Relaxed structures from a DFT study of these cases:
- the reaction Ga(CF3COO)2* + F* + CF3COOH(g) → Ga(CF3COO)3* + HF(g) at a top Ga atom (originally bonded to 5 F) on GaF3(01-12) at its fivefold site
- the reaction Ga(CF3COO)3* → Ga vacancy + Ga(CF3COO)3(g) at a top Ga atom (originally bonded to 5 F) on GaF3(01-12) at its fivefold site
- the reaction Ga* + 3 F* → Ga vacancy + GaF3(g) at a top Ga atom (originally bonded to 5 F) on GaF3(01-12) at its fivefold site
- the reaction Ga* + 3 F* + 3 CF3COOH(g) → Ga vacancy + Ga(CF3COO)3(g) + 3 HF(g) at a top Ga atom (originally bonded to 5 F) on GaF3(01-12) at its fivefold site
- the vacancy left by removing a top Ga atom (originally bonded to 5 F) and 3 F on GaF3(01-12) at its fivefold site
- the etch reaction GaF3(s) + 3 CF3COOH(g) → Ga(CF3COO)3(g) + 3 HF(g) of bulk GaF3 (R-3c)
- a top Ga atom (originally bonded to 5 F) carrying 2 CF3COO (the surface has 2 F fewer) on GaF3(01-12) at its fivefold site
- a top Ga atom (originally bonded to 5 F) carrying 3 CF3COO (the surface has 3 F fewer) on GaF3(01-12) at its fivefold site

They can include metastable forms and reference structures, such as a clean host or a free molecule. Learned potentials proposed many of the starting structures, and made any amorphous part.

A slab (C6F150Ga48O6), relaxed in r2SCAN+rVV10 with the first 56 atoms held:
210
Lattice="14.2072 0 0 0.9766 14.1736 0 0 0 30" pbc="T T F"
F 6.819 0.623 6
F 13.922 0.623 6
F 3.511 4.167 6.001
F 10.614 4.166 6
F 7.306 7.71 6
F 14.411 7.71 6
F 3.999 11.253 6
F 11.103 11.253 6
F 2.131 0.551 7.268
F 9.235 0.551 7.268
F 4.355 1.89 7.332
F 11.459 1.89 7.331
F 5.927 4.095 7.269
F 13.031 4.095 7.268
F 1.047 5.433 7.332
F 8.151 5.433 7.331
F 2.62 7.638 7.269
F 9.723 7.638 7.268
F 4.843 8.977 7.332
F 11.947 8.977 7.331
F 6.415 11.182 7.269
F 13.519 11.181 7.269
F 1.536 12.52 7.332
F 8.639 12.52 7.331
Ga 0.254 0.226 7.605
Ga 7.357 0.226 7.605
Ga 4.05 3.77 7.606
Ga 11.153 3.77 7.605
Ga 0.742 7.313 7.606
Ga 7.846 7.313 7.605
Ga 4.538 10.857 7.606
Ga 11.642 10.857 7.605
Ga 3.792 0.278 8.02
Ga 10.896 0.278 8.02
Ga 0.484 3.821 8.02
Ga 7.588 3.821 8.02
Ga 4.28 7.365 8.02
Ga 11.384 7.365 8.02
Ga 0.973 10.908 8.02
Ga 8.076 10.908 8.02
F 7.137 2.047 8.249
F 14.241 2.047 8.249
F 2.252 3.317 8.225
F 9.355 3.317 8.225
F 3.829 5.591 8.25
F 10.933 5.591 8.249
F 6.048 6.86 8.226
F 13.151 6.86 8.225
F 7.626 9.134 8.249
F 14.729 9.134 8.25
F 2.74 10.403 8.226
F 9.844 10.403 8.225
F 4.318 12.678 8.249
F 11.421 12.678 8.249
F 6.536 13.947 8.225
F 13.639 13.947 8.225
F 4.58 3.433 9.452
F 11.678 3.437 9.458
F 1.209 7.026 9.529
F 8.375 6.98 9.453
F 5.027 10.576 9.512
F 12.147 10.556 9.49
F 1.755 14.072 9.461
F 8.861 14.09 9.468
F 3.418 0.869 9.713
F 10.528 0.872 9.715
F 7.209 4.423 9.709
F 14.28 4.456 9.685
F 3.866 7.972 9.692
F 11.022 7.979 9.7
F 7.737 11.514 9.712
F 14.833 11.51 9.71
F 1.003 2.248 10.811
F 2.454 4.438 10.812
F 4.801 5.776 10.827
F 6.247 7.959 10.797
F 5.773 0.902 10.857
F 12.873 0.891 10.851
F 8.117 2.255 10.882
F 9.563 4.429 10.854
F 11.911 5.778 10.851
F 8.628 9.318 10.864
F 2.97 11.529 10.934
F 10.076 11.534 10.905
F 5.296 12.875 10.938
F 12.411 12.87 10.913
F 13.373 7.975 10.976
F 1.502 9.297 10.969
Ga 0.468 0.47 11.206
Ga 7.573 0.469 11.223
Ga 4.26 4.011 11.191
Ga 11.364 4.003 11.202
Ga 8.047 7.563 11.193
Ga 4.772 11.096 11.336
Ga 11.866 11.09 11.281
Ga 0.71 4.014 11.403
Ga 0.955 7.546 11.355
Ga 11.599 7.549 11.45
Ga 4.504 7.555 11.423
Ga 4.03 0.479 11.482
Ga 11.134 0.467 11.487
Ga 7.817 4.024 11.479
Ga 1.214 11.106 11.468
Ga 8.328 11.102 11.488
F 2.208 0.093 11.842
F 9.326 0.068 11.841
F 3.718 2.318 11.813
F 10.839 2.304 11.837
F 6.005 3.615 11.837
F 13.119 3.598 11.815
F 7.522 5.853 11.829
F 2.713 7.096 11.839
F 9.796 7.109 11.793
F 4.212 9.353 11.833
F 11.297 9.358 11.832
F 6.542 10.629 11.799
F 13.629 10.642 11.792
F 0.913 12.942 11.836
F 8.017 12.937 11.833
F 0.41 5.811 11.871
F 7.229 1.135 12.986
F 0.094 1.185 12.958
F 3.864 4.64 12.963
F 10.997 4.642 12.975
F 7.603 8.184 12.956
F 1.296 3.619 13.146
F 4.528 11.64 13.133
F 11.61 11.663 13.071
F 4.581 0.217 13.231
F 11.697 0.175 13.244
F 8.37 3.737 13.247
F 5.059 7.127 13.154
F 12.152 7.117 13.206
F 1.772 10.721 13.198
F 8.896 10.724 13.213
F 0.612 8.062 13.257
F 9.946 8.161 14.22
F 12.478 9.395 14.243
F 1.613 5.967 14.343
F 2.969 8.253 14.335
F 5.357 9.451 14.316
F 13.969 11.775 14.262
F 2.111 13.208 14.33
F 6.278 4.632 14.448
F 13.386 4.603 14.431
F 6.875 11.706 14.377
F 9.204 13.102 14.377
F 9.613 1.064 14.514
F 2.486 1.198 14.464
F 4.875 2.487 14.466
F 11.981 2.464 14.483
Ga 0.711 0.817 14.635
Ga 4.488 4.263 14.636
F 8.606 6.055 14.568
Ga 7.806 0.691 14.669
Ga 11.559 4.233 14.66
Ga 8.154 7.846 14.658
Ga 12.228 11.238 14.811
Ga 1.048 4.263 14.901
Ga 4.739 7.828 14.915
Ga 11.654 7.831 14.885
Ga 1.541 11.495 14.92
Ga 1.288 7.752 15.003
Ga 5.108 11.288 14.968
Ga 4.302 0.696 15.098
Ga 11.413 0.654 15.107
Ga 8.061 4.237 15.109
Ga 8.615 11.349 15.064
F 4.277 5.96 15.338
F 11.386 5.97 15.335
F 3.235 10.844 15.275
F 10.473 10.838 15.287
F 4.716 13.112 15.338
F 6.161 0.26 15.368
F 13.325 0.326 15.377
F 7.623 2.389 15.405
F 0.521 2.522 15.427
F 9.927 3.838 15.398
F 2.828 3.855 15.399
F 6.529 7.375 15.399
F 11.988 13.006 15.424
F 8.132 9.476 15.465
O 0.674 9.571 15.638
O 13.849 6.993 15.927
F 11.388 8.416 16.495
O 13.06 10.608 16.479
O 0.57 5.04 16.58
C 14.117 9.996 16.61
F 5.564 10.784 16.579
F 1.178 12.016 16.571
F 3.971 1.346 16.682
F 11.145 1.277 16.712
F 7.686 4.764 16.726
C 13.943 5.967 16.67
O 2.128 7.395 16.729
O 4.272 8.122 16.732
F 8.442 12.01 16.663
C 3.23 7.674 17.26
F 12.264 4.535 17.401
C 12.926 5.658 17.81
F 12.053 6.594 18.068
C 14.554 9.717 18.072
F 1.674 9.759 18.19
F 14.134 8.483 18.41
C 3.369 7.35 18.77
F 13.601 5.357 18.91
F 4.168 6.279 18.87
F 14.015 10.589 18.896
F 2.194 7.053 19.315
F 3.917 8.363 19.422

A slab (C6F150Ga48O6), relaxed in r2SCAN+rVV10 with the first 56 atoms held:
210
Lattice="14.2072 0 0 0.9766 14.1736 0 0 0 30" pbc="T T F"
F 6.819 0.623 6
F 13.922 0.623 6
F 3.511 4.167 6.001
F 10.614 4.166 6
F 7.306 7.71 6
F 14.411 7.71 6
F 3.999 11.253 6
F 11.103 11.253 6
F 2.131 0.551 7.268
F 9.235 0.551 7.268
F 4.355 1.89 7.332
F 11.459 1.89 7.331
F 5.927 4.095 7.269
F 13.031 4.095 7.268
F 1.047 5.433 7.332
F 8.151 5.433 7.331
F 2.62 7.638 7.269
F 9.723 7.638 7.268
F 4.843 8.977 7.332
F 11.947 8.977 7.331
F 6.415 11.182 7.269
F 13.519 11.181 7.269
F 1.536 12.52 7.332
F 8.639 12.52 7.331
Ga 0.254 0.226 7.605
Ga 7.357 0.226 7.605
Ga 4.05 3.77 7.606
Ga 11.153 3.77 7.605
Ga 0.742 7.313 7.606
Ga 7.846 7.313 7.605
Ga 4.538 10.857 7.606
Ga 11.642 10.857 7.605
Ga 3.792 0.278 8.02
Ga 10.896 0.278 8.02
Ga 0.484 3.821 8.02
Ga 7.588 3.821 8.02
Ga 4.28 7.365 8.02
Ga 11.384 7.365 8.02
Ga 0.973 10.908 8.02
Ga 8.076 10.908 8.02
F 7.137 2.047 8.249
F 14.241 2.047 8.249
F 2.252 3.317 8.225
F 9.355 3.317 8.225
F 3.829 5.591 8.25
F 10.933 5.591 8.249
F 6.048 6.86 8.226
F 13.151 6.86 8.225
F 7.626 9.134 8.249
F 14.729 9.134 8.25
F 2.74 10.403 8.226
F 9.844 10.403 8.225
F 4.318 12.678 8.249
F 11.421 12.678 8.249
F 6.536 13.947 8.225
F 13.639 13.947 8.225
F 4.578 3.44 9.456
F 11.691 3.429 9.453
F 1.203 7.031 9.54
F 8.337 7.012 9.469
F 5.066 10.538 9.462
F 12.148 10.568 9.491
F 1.759 14.066 9.461
F 8.861 14.079 9.463
F 3.419 0.889 9.707
F 10.531 0.863 9.717
F 7.208 4.418 9.702
F 14.308 4.428 9.703
F 3.877 7.966 9.707
F 11.047 7.974 9.703
F 7.717 11.508 9.713
F 14.809 11.504 9.709
F 1.023 2.234 10.836
F 2.464 4.427 10.849
F 9.581 4.414 10.843
F 6.226 7.986 10.831
F 2.951 11.513 10.838
F 5.777 0.907 10.855
F 12.885 0.873 10.859
F 8.128 2.242 10.853
F 4.804 5.797 10.857
F 11.935 5.77 10.858
F 8.599 9.331 10.924
F 10.069 11.544 10.911
F 5.297 12.888 10.861
F 12.414 12.86 10.928
F 13.367 7.968 11.018
F 1.496 9.293 10.98
Ga 0.48 0.461 11.208
Ga 7.584 0.474 11.215
Ga 4.279 4.019 11.195
Ga 11.383 3.998 11.195
Ga 8.02 7.556 11.246
Ga 4.759 11.107 11.211
Ga 11.862 11.087 11.288
Ga 0.724 4 11.446
Ga 0.944 7.536 11.375
Ga 4.04 0.487 11.469
Ga 11.139 0.462 11.487
Ga 7.832 4.015 11.46
Ga 11.581 7.537 11.477
Ga 4.498 7.574 11.471
Ga 1.21 11.095 11.457
Ga 8.316 11.119 11.485
F 9.779 7.042 11.713
F 2.228 0.069 11.829
F 9.33 0.059 11.844
F 3.736 2.313 11.834
F 10.852 2.291 11.831
F 6.019 3.585 11.816
F 13.131 3.578 11.828
F 7.482 5.821 11.802
F 4.215 9.405 11.832
F 11.305 9.368 11.799
F 13.633 10.649 11.817
F 6.5 10.705 11.833
F 0.94 12.925 11.844
F 8 12.956 11.823
F 0.408 5.8 11.88
F 2.708 7.12 11.867
F 0.117 1.149 12.972
F 7.232 1.122 12.985
F 11.064 4.613 12.974
F 3.914 4.663 12.954
F 7.562 8.122 12.995
F 4.388 11.772 12.972
F 11.596 11.635 13.104
F 11.712 0.134 13.236
F 4.589 0.154 13.227
F 1.233 3.601 13.208
F 8.414 3.651 13.194
F 4.996 7.244 13.24
F 1.827 10.724 13.196
F 8.867 10.863 13.231
F 12.032 7.165 13.253
F 0.626 8.06 13.279
F 9.884 8.446 13.805
F 1.544 5.913 14.326
F 8.663 6.002 14.287
F 13.967 11.727 14.267
F 2.138 13.171 14.343
F 2.53 1.12 14.422
F 12.041 2.423 14.426
F 4.979 2.463 14.44
F 6.348 4.64 14.373
F 12.289 9.376 14.399
F 6.778 11.773 14.441
F 9.641 1.054 14.485
F 2.949 8.228 14.519
F 5.345 9.583 14.456
F 9.195 13.127 14.49
Ga 0.743 0.792 14.646
Ga 4.581 4.265 14.605
Ga 7.827 0.747 14.675
Ga 11.613 4.193 14.66
F 13.445 4.535 14.749
Ga 8.264 7.826 14.722
Ga 5.003 11.382 14.654
Ga 12.215 11.227 14.846
Ga 11.229 7.86 14.907
Ga 1.538 11.456 14.908
Ga 1.114 4.23 15.026
Ga 8.153 4.295 15.019
Ga 1.242 7.679 15.035
Ga 11.443 0.648 15.082
Ga 4.341 0.721 15.073
Ga 4.771 7.816 15.086
Ga 8.604 11.361 15.086
F 2.939 3.714 15.24
F 11.322 5.919 15.265
F 7.981 9.583 15.313
F 3.325 10.927 15.325
F 6.18 0.288 15.382
F 13.349 0.288 15.368
F 7.663 2.434 15.4
F 9.978 3.757 15.359
F 4.317 5.915 15.399
F 6.602 7.331 15.355
F 10.449 10.857 15.406
F 12.007 12.997 15.438
F 4.797 13.058 15.421
F 0.617 2.452 15.512
O 0.715 9.58 15.64
O 13.834 6.92 15.91
F 9.612 7.673 16.015
O 13.119 10.625 16.526
F 7.801 4.859 16.626
C 14.201 10.047 16.63
F 1.238 12.007 16.562
F 3.946 1.309 16.665
F 11.175 1.285 16.681
O 2.019 7.044 16.711
O 12.016 7.956 16.653
F 4.511 8.372 16.717
F 8.256 11.937 16.695
O 1.341 4.873 16.808
C 12.937 7.111 16.756
C 1.919 5.91 17.23
F 12.647 4.888 17.467
C 12.822 6.131 17.966
F 1.856 9.728 18.067
C 14.748 9.825 18.064
F 3.936 5.464 18.311
F 14.237 8.646 18.507
C 2.657 5.753 18.586
F 13.922 6.114 18.719
F 11.79 6.435 18.722
F 14.35 10.777 18.881
F 2.141 4.763 19.304
F 2.605 6.877 19.288

A slab (C6F150Ga48O6), relaxed in r2SCAN+rVV10 with the first 56 atoms held:
210
Lattice="14.2072 0 0 0.9766 14.1736 0 0 0 30" pbc="T T F"
F 6.819 0.623 6
F 13.922 0.623 6
F 3.511 4.167 6.001
F 10.614 4.166 6
F 7.306 7.71 6
F 14.411 7.71 6
F 3.999 11.253 6
F 11.103 11.253 6
F 2.131 0.551 7.268
F 9.235 0.551 7.268
F 4.355 1.89 7.332
F 11.459 1.89 7.331
F 5.927 4.095 7.269
F 13.031 4.095 7.268
F 1.047 5.433 7.332
F 8.151 5.433 7.331
F 2.62 7.638 7.269
F 9.723 7.638 7.268
F 4.843 8.977 7.332
F 11.947 8.977 7.331
F 6.415 11.182 7.269
F 13.519 11.181 7.269
F 1.536 12.52 7.332
F 8.639 12.52 7.331
Ga 0.254 0.226 7.605
Ga 7.357 0.226 7.605
Ga 4.05 3.77 7.606
Ga 11.153 3.77 7.605
Ga 0.742 7.313 7.606
Ga 7.846 7.313 7.605
Ga 4.538 10.857 7.606
Ga 11.642 10.857 7.605
Ga 3.792 0.278 8.02
Ga 10.896 0.278 8.02
Ga 0.484 3.821 8.02
Ga 7.588 3.821 8.02
Ga 4.28 7.365 8.02
Ga 11.384 7.365 8.02
Ga 0.973 10.908 8.02
Ga 8.076 10.908 8.02
F 7.137 2.047 8.249
F 14.241 2.047 8.249
F 2.252 3.317 8.225
F 9.355 3.317 8.225
F 3.829 5.591 8.25
F 10.933 5.591 8.249
F 6.048 6.86 8.226
F 13.151 6.86 8.225
F 7.626 9.134 8.249
F 14.729 9.134 8.25
F 2.74 10.403 8.226
F 9.844 10.403 8.225
F 4.318 12.678 8.249
F 11.421 12.678 8.249
F 6.536 13.947 8.225
F 13.639 13.947 8.225
F 4.587 3.437 9.453
F 11.696 3.451 9.454
F 8.359 7.021 9.478
F 5.043 10.53 9.469
F 12.168 10.54 9.459
F 1.729 14.079 9.469
F 8.859 14.076 9.455
F 1.206 7.044 9.565
F 3.422 0.896 9.699
F 10.506 0.906 9.693
F 7.217 4.436 9.7
F 14.316 4.429 9.704
F 3.902 7.954 9.718
F 11.07 7.984 9.712
F 14.809 11.391 9.743
F 7.689 11.511 9.705
F 5.764 0.898 10.829
F 1.015 2.217 10.817
F 8.129 2.256 10.839
F 9.589 4.451 10.831
F 6.255 7.986 10.848
F 10.045 11.547 10.844
F 12.373 12.893 10.841
F 12.86 0.926 10.871
F 2.475 4.412 10.851
F 4.834 5.782 10.855
F 11.955 5.809 10.886
F 8.609 9.344 10.917
F 2.914 11.481 10.923
F 5.283 12.865 10.857
F 13.397 7.986 11.062
F 1.485 9.278 11.115
Ga 0.451 0.462 11.246
Ga 7.564 0.489 11.195
Ga 4.288 4.007 11.193
Ga 11.389 4.027 11.194
Ga 4.74 11.09 11.216
Ga 11.845 11.123 11.196
Ga 8.05 7.566 11.254
Ga 11.112 0.498 11.448
Ga 0.732 3.966 11.44
Ga 0.97 7.499 11.419
Ga 4.026 0.471 11.46
Ga 7.847 4.026 11.454
Ga 4.531 7.551 11.484
Ga 11.612 7.579 11.496
Ga 8.299 11.129 11.469
Ga 1.176 11.084 11.558
F 15.003 12.92 11.713
F 2.222 0.041 11.774
F 9.304 0.07 11.808
F 3.749 2.302 11.836
F 10.818 2.327 11.813
F 6.038 3.584 11.808
F 13.126 3.581 11.823
F 7.517 5.836 11.817
F 9.817 7.089 11.759
F 11.315 9.421 11.802
F 6.493 10.694 11.826
F 7.992 12.963 11.814
F 0.421 5.761 11.889
F 2.747 7.077 11.873
F 4.23 9.378 11.854
F 13.559 10.712 11.891
F 0.157 1.107 13.021
F 7.198 1.15 12.958
F 3.941 4.656 12.955
F 11.071 4.675 12.962
F 7.636 8.148 13.015
F 4.367 11.744 12.978
F 11.486 11.767 12.993
F 4.601 0.119 13.205
F 11.615 0.107 13.19
F 1.267 3.486 13.17
F 8.453 3.676 13.188
F 5.094 7.222 13.241
F 8.874 10.888 13.215
F 12.116 7.341 13.304
F 0.683 7.903 13.352
F 1.586 10.724 13.364
F 2.018 13.075 13.804
F 9.964 8.532 13.859
F 11.972 2.451 14.325
F 6.385 4.626 14.326
F 1.621 5.693 14.301
F 8.718 6.045 14.319
F 6.763 11.778 14.34
F 2.539 1.009 14.388
F 9.583 1.115 14.394
F 5.025 2.426 14.391
F 3.036 8.015 14.508
F 5.329 9.58 14.516
F 9.169 13.161 14.473
Ga 7.783 0.789 14.649
Ga 4.62 4.215 14.591
Ga 11.625 4.226 14.642
Ga 4.999 11.378 14.648
Ga 0.762 0.568 14.74
F 13.469 4.443 14.663
Ga 8.339 7.862 14.74
F 12.317 9.601 14.656
Ga 12.013 11.433 14.691
F 13.857 11.727 14.705
Ga 11.367 0.748 15.018
Ga 1.121 4.017 14.997
Ga 8.17 4.318 15.008
Ga 11.307 7.935 14.964
Ga 1.584 11.782 15.044
Ga 4.32 0.712 15.051
Ga 1.364 7.392 15.062
Ga 4.839 7.751 15.104
Ga 8.521 11.416 15.056
F 13.171 0.254 15.205
F 2.987 3.625 15.223
F 11.354 5.966 15.219
F 7.995 9.611 15.317
F 3.304 11.013 15.334
F 6.17 0.288 15.374
F 7.657 2.463 15.403
F 9.995 3.809 15.367
F 4.431 5.842 15.433
F 6.677 7.355 15.388
F 10.374 10.962 15.428
F 4.843 13.038 15.439
F 0.601 2.29 15.503
F 11.832 13.093 15.452
O 13.929 6.655 15.917
O 1.004 9.111 15.851
F 9.701 7.751 16.056
F 2.001 13.435 16.088
F 3.977 1.337 16.643
F 11.076 1.378 16.621
F 7.794 4.877 16.614
O 12.239 7.921 16.621
O 2.156 6.663 16.719
C 13.012 6.927 16.702
F 4.498 8.327 16.72
F 8.127 11.972 16.662
O 1.281 4.573 16.813
O 1.156 11.097 16.773
C 1.069 9.85 16.854
C 1.949 5.551 17.245
F 12.537 4.67 17.258
C 12.698 5.89 17.829
F 3.84 4.726 18.315
C 1.069 9.329 18.312
F 14.679 8.133 18.398
F 11.59 6.201 18.466
C 2.661 5.301 18.597
F 13.699 5.79 18.701
F 2.322 9.217 18.725
F 14.621 10.175 19.097
F 2.88 6.436 19.249
F 1.958 4.482 19.37

A slab (C6F150Ga48O6), relaxed in r2SCAN+rVV10 with the first 56 atoms held:
210
Lattice="14.2072 0 0 0.9766 14.1736 0 0 0 30" pbc="T T F"
F 6.819 0.623 6
F 13.922 0.623 6
F 3.511 4.167 6.001
F 10.614 4.166 6
F 7.306 7.71 6
F 14.411 7.71 6
F 3.999 11.253 6
F 11.103 11.253 6
F 2.131 0.551 7.268
F 9.235 0.551 7.268
F 4.355 1.89 7.332
F 11.459 1.89 7.331
F 5.927 4.095 7.269
F 13.031 4.095 7.268
F 1.047 5.433 7.332
F 8.151 5.433 7.331
F 2.62 7.638 7.269
F 9.723 7.638 7.268
F 4.843 8.977 7.332
F 11.947 8.977 7.331
F 6.415 11.182 7.269
F 13.519 11.181 7.269
F 1.536 12.52 7.332
F 8.639 12.52 7.331
Ga 0.254 0.226 7.605
Ga 7.357 0.226 7.605
Ga 4.05 3.77 7.606
Ga 11.153 3.77 7.605
Ga 0.742 7.313 7.606
Ga 7.846 7.313 7.605
Ga 4.538 10.857 7.606
Ga 11.642 10.857 7.605
Ga 3.792 0.278 8.02
Ga 10.896 0.278 8.02
Ga 0.484 3.821 8.02
Ga 7.588 3.821 8.02
Ga 4.28 7.365 8.02
Ga 11.384 7.365 8.02
Ga 0.973 10.908 8.02
Ga 8.076 10.908 8.02
F 7.137 2.047 8.249
F 14.241 2.047 8.249
F 2.252 3.317 8.225
F 9.355 3.317 8.225
F 3.829 5.591 8.25
F 10.933 5.591 8.249
F 6.048 6.86 8.226
F 13.151 6.86 8.225
F 7.626 9.134 8.249
F 14.729 9.134 8.25
F 2.74 10.403 8.226
F 9.844 10.403 8.225
F 4.318 12.678 8.249
F 11.421 12.678 8.249
F 6.536 13.947 8.225
F 13.639 13.947 8.225
F 4.581 3.446 9.457
F 11.649 3.452 9.487
F 1.224 7.036 9.534
F 8.334 7.02 9.474
F 5.073 10.538 9.463
F 12.144 10.55 9.492
F 1.76 14.063 9.457
F 8.845 14.079 9.467
F 10.52 0.834 9.719
F 3.417 0.887 9.707
F 7.221 4.428 9.704
F 14.323 4.449 9.698
F 3.868 7.998 9.691
F 11.029 7.984 9.691
F 7.727 11.497 9.722
F 14.807 11.505 9.706
F 12.871 0.847 10.847
F 1.041 2.236 10.813
F 2.473 4.449 10.818
F 4.803 5.809 10.844
F 6.236 8.008 10.815
F 2.96 11.516 10.832
F 5.762 0.908 10.863
F 8.109 2.249 10.866
F 9.58 4.42 10.923
F 11.937 5.738 10.863
F 10.076 11.516 10.949
F 12.394 12.818 10.943
F 5.296 12.896 10.876
F 13.383 7.954 10.982
F 1.516 9.3 10.976
F 8.605 9.332 10.951
Ga 0.471 0.475 11.198
Ga 7.571 0.479 11.219
Ga 4.267 4.03 11.198
Ga 4.765 11.117 11.205
Ga 11.382 3.975 11.29
Ga 8.024 7.559 11.257
Ga 11.872 11.047 11.297
Ga 0.736 4.003 11.439
Ga 0.958 7.543 11.364
Ga 11.592 7.5 11.422
Ga 4.505 7.588 11.423
Ga 11.125 0.435 11.487
Ga 4.024 0.501 11.478
Ga 7.818 4.026 11.47
Ga 1.216 11.103 11.45
Ga 8.316 11.121 11.502
F 9.782 7.028 11.699
F 9.305 0.033 11.828
F 2.217 0.076 11.83
F 3.722 2.328 11.833
F 10.818 2.254 11.818
F 13.16 3.525 11.779
F 5.998 3.605 11.816
F 7.463 5.842 11.814
F 11.338 9.319 11.809
F 4.234 9.412 11.844
F 13.648 10.622 11.81
F 6.498 10.709 11.846
F 0.936 12.928 11.831
F 7.988 12.952 11.83
F 0.445 5.813 11.888
F 2.729 7.138 11.866
F 0.106 1.184 12.946
F 7.192 1.12 12.987
F 3.891 4.692 12.968
F 7.556 8.14 13.018
F 4.38 11.773 12.976
F 11.133 4.553 13.089
F 11.677 0.007 13.207
F 1.377 3.641 13.163
F 8.319 3.69 13.222
F 12.076 7.126 13.181
F 5.062 7.248 13.184
F 1.835 10.755 13.194
F 11.6 11.46 13.155
F 4.536 0.178 13.253
F 0.655 8.109 13.277
F 8.844 10.868 13.264
F 9.886 8.412 13.762
F 11.965 2.29 14.225
F 13.499 4.662 14.227
F 13.93 11.674 14.257
F 2.112 13.223 14.278
F 9.594 1.064 14.387
F 6.256 4.637 14.449
F 1.695 6.012 14.414
F 8.646 6.07 14.358
F 3.022 8.341 14.397
F 2.488 1.155 14.493
F 4.829 2.516 14.467
F 6.765 11.791 14.451
F 9.168 13.144 14.539
Ga 0.687 0.846 14.64
F 5.36 9.628 14.582
Ga 7.808 0.781 14.679
Ga 4.464 4.31 14.655
Ga 8.299 7.871 14.742
Ga 4.987 11.454 14.663
Ga 11.722 4.068 14.841
Ga 11.225 7.673 14.789
F 12.267 9.173 14.763
Ga 0.983 4.325 14.938
Ga 12.2 11.193 14.917
Ga 1.52 11.532 14.884
Ga 11.406 0.654 15.03
Ga 1.332 7.785 15.021
Ga 4.799 7.844 14.955
Ga 4.301 0.76 15.107
Ga 8.112 4.309 15.055
Ga 8.601 11.392 15.111
F 9.905 3.85 15.287
F 3.317 10.98 15.336
F 6.145 0.325 15.365
F 13.32 0.302 15.364
F 7.625 2.447 15.436
F 0.554 2.536 15.421
F 2.811 3.92 15.428
F 4.306 6.017 15.379
F 11.548 6.003 15.401
F 6.588 7.436 15.402
F 8.015 9.588 15.363
F 10.43 10.858 15.443
F 11.989 12.971 15.408
F 4.776 13.097 15.463
O 0.787 9.707 15.68
O 13.975 7.151 15.968
F 9.784 7.751 16.023
F 12.398 3.68 16.399
F 1.228 12.165 16.512
F 10.993 1.143 16.644
F 7.707 4.937 16.631
O 0.464 5.107 16.641
O 13.138 10.652 16.574
F 3.954 1.333 16.716
C 14.266 10.162 16.668
F 8.187 11.91 16.723
C 14 6.15 16.755
O 2.218 7.504 16.8
O 4.358 8.239 16.755
C 3.317 7.804 17.312
F 12.34 7.371 17.931
C 13.141 6.3 18.052
F 1.976 10.072 18.085
C 14.846 10.096 18.107
F 12.406 5.251 18.327
F 14.417 8.966 18.677
C 3.498 7.543 18.83
F 14.438 11.118 18.828
F 4.227 6.424 18.946
F 13.989 6.5 19.066
F 2.341 7.366 19.448
F 4.155 8.546 19.401
